Calculated properties

Within r2SCAN ΔSCF, a vacancy–Mg defect pair (Vac_O–Mg_Ti) in anatase titanium dioxide [I4_1/amd] (charge 0, atom: Ti with 5 O at 1.77 to 2.01 Å, 2.2 Å from the defect) (remark: such values missed their lab check, which had only other elements) is found to have a Ti 2p core-level binding energy shift from the defect-free crystal of -0.40 eV, a Ti 2p BE shift due to initial-state effects, relative to the perfect lattice of -0.58 eV and a final-state contribution to the Ti 2p core-level shift relative to the perfect crystal of 0.18 eV.

A Ti atom (bonded to 5 N at 2.03 to 2.14 Å; 2.1 Å from the defect's centre; in the electrode's outer plane) at an O vacancy (2.0 Å into the amorphous HfO2 from the electrode's outer plane) in a stack of amorphous HfO2 between TiN(001) electrodes was studied in LAK ΔSCF on r2SCAN geometries (remark: atoms' shifts narrowly missed their lab check; one small model of the interface; the stack has a lower, rebuilt form), where its change in the same atom's Ti 2p binding energy on introducing the defect equals -0.46 eV.